Computed values

With r²SCAN, we obtain for PaAs2 (P4/nmm) a states at the Fermi level of 0.61 per eV per atom.